Calculations on KYMgSeS2 [R3m] with r²SCAN yield a ρ_calc of 3.13 g/cc, an energy above the convex hull of competing phases of 33 meV per atom and a cohesive energy of the solid of 4.46 eV atom⁻¹.
Calculations on NbMo4B5 [I41/a] with r²SCAN yield a ρ_calc of 8.40 g/cc, an energy above the convex hull of competing phases of -2 meV per atom, a cohesive energy of the solid of 6.59 eV atom⁻¹ and a DOS at EF of 0.34 per eV per atom.
Calculations on Mn2Co2PtSb2 [P-4m2] with r²SCAN yield a ρ_calc of 9.68 g/cc, a cohesive energy of the solid of 4.07 eV atom⁻¹ and a DOS at EF of 0.36 per eV per atom.
Calculations on Ti3Os2Cd2 [I4/mmm] with r²SCAN yield a ρ_calc of 10.62 g/cc, an energy above the convex hull of competing phases of 62 meV per atom, a cohesive energy of the solid of 5.05 eV atom⁻¹ and a DOS at EF of 0.58 per eV per atom.
Calculations on MgSc2O4 [Fd-3m] with r²SCAN yield a ρ_calc of 3.55 g/cc, an energy above the convex hull of competing phases of 47 meV per atom and a cohesive energy of the solid of 6.57 eV atom⁻¹.
With r²SCAN+U+rVV10, we obtain for CuReO4 [P-43m] a ρ_calc of 6.55 g/cc and an energy above the convex hull of competing phases of 24 meV per atom. Experiment gives CuReO4 (phase not stated) a density of 5.7 g/cm³.
With r²SCAN+rVV10, we obtain for Pb2ThO4 [I4/mmm] a ρ_calc of 9.60 g/cc, an energy above the convex hull of competing phases of 34 meV per atom and a cohesive energy of the solid of 5.93 eV atom⁻¹.
Calculations on Lu4Hf2C5 [C2/m] with r²SCAN yield a ρ_calc of 10.86 g/cc, an energy above the convex hull of competing phases of 47 meV per atom, a cohesive energy of the solid of 6.86 eV atom⁻¹ and a DOS at EF of 0.17 per eV per atom.
With r²SCAN+rVV10, we obtain for TlAsO2 [Pbcm] a ρ_calc of 7.20 g/cc, an energy above the convex hull of competing phases of 21 meV per atom and a cohesive energy of the solid of 3.93 eV atom⁻¹.
With r²SCAN, we obtain for Ta16Ni3Si4 [P422] a ρ_calc of 14.17 g/cc, an energy above the convex hull of competing phases of 144 meV per atom, a cohesive energy of the solid of 7.24 eV atom⁻¹ and a DOS at EF of 0.89 per eV per atom.
Calculations on Ti11B10 [Cmmm] with r²SCAN yield a ρ_calc of 4.60 g/cc, an energy above the convex hull of competing phases of 17 meV per atom, a cohesive energy of the solid of 6.23 eV atom⁻¹ and a DOS at EF of 0.55 per eV per atom.
Calculations on GaSiSe [R-3m] with r²SCAN+rVV10 yield a ρ_calc of 4.22 g/cc and a cohesive energy of the solid of 3.96 eV atom⁻¹.
With r²SCAN+rVV10, we obtain for Na3SbO4 [P2/c] a ρ_calc of 4.42 g/cc, an energy above the convex hull of competing phases of -104 meV per atom and a cohesive energy of the solid of 4.07 eV atom⁻¹.
Calculations on LiSbS2 [R-3] with r²SCAN+D4 yield a ρ_calc of 3.71 g/cc and an energy above the convex hull of competing phases of 15 meV per atom.
With r²SCAN, we obtain for Pt3Au [R-3m] a ρ_calc of 20.56 g/cc, an energy above the convex hull of competing phases of 30 meV per atom, a cohesive energy of the solid of 5.09 eV atom⁻¹ and a DOS at EF of 1.26 per eV per atom.
With r²SCAN+rVV10, we obtain for Ta2Pt3Se4S4 [Pbam] a ρ_calc of 8.29 g/cc, an energy above the convex hull of competing phases of 28 meV per atom and a cohesive energy of the solid of 5.24 eV atom⁻¹.
Calculations on Ba3PbO [Imma] with r²SCAN yield a ρ_calc of 6.37 g/cc, an energy above the convex hull of competing phases of -55 meV per atom, a cohesive energy of the solid of 3.95 eV atom⁻¹ and a DOS at EF of 0.02 per eV per atom.
Calculations on Li2TaGa [F-43m] with r²SCAN yield a ρ_calc of 7.28 g/cc, an energy above the convex hull of competing phases of 483 meV per atom, a cohesive energy of the solid of 3.25 eV atom⁻¹ and a DOS at EF of 0.35 per eV per atom.
Calculations on Ca2BeP2 [Ibam] with r²SCAN+rVV10 yield a ρ_calc of 2.52 g/cc, an energy above the convex hull of competing phases of -52 meV per atom and a cohesive energy of the solid of 4.24 eV atom⁻¹.
With r²SCAN, we obtain for ScTi2NbN4 [Cmmm] a ρ_calc of 5.88 g/cc, an energy above the convex hull of competing phases of 105 meV per atom, a cohesive energy of the solid of 6.67 eV atom⁻¹ and a DOS at EF of 0.37 per eV per atom.
Calculations on Na4Fe5O10 [P-1] with r²SCAN+U+rVV10 yield a ρ_calc of 4.22 g/cc and an energy above the convex hull of competing phases of 26 meV per atom.
With r²SCAN, we obtain for NiPt4 [C2/m] a ρ_calc of 19.04 g/cc, an energy above the convex hull of competing phases of 3 meV per atom, a cohesive energy of the solid of 5.56 eV atom⁻¹ and a DOS at EF of 0.78 per eV per atom.
Calculations on Nd7Pt3H [P63mc] (non-spin-polarized) with r²SCAN yield a ρ_calc of 9.24 g/cc and a DOS at EF of 0.876 per eV per atom.
With r²SCAN, we obtain for ScZr6TaC8 [Fm-3m] a ρ_calc of 7.08 g/cc, an energy above the convex hull of competing phases of 13 meV per atom, a cohesive energy of the solid of 7.64 eV atom⁻¹ and a DOS at EF of 0.12 per eV per atom.